First-principles data

Task: estimate the r2SCAN result for a sulfur-for-carbon substitution neighboring a carbon vacancy defect in 4H-SiC in No. 186 (4H polytype, charge +1, Cs symmetry, atom: the defect's S, with 4 Si as neighbours).
Answer: on-site force constant along the stiffest axis (all other atoms fixed) 20.8 eV/Å², on-site IFC (intermediate axis, other atoms fixed) 20.2 eV/Å² and lowest eigenvalue of the single-atom Hessian (all other atoms frozen) 13.7 eV/Å²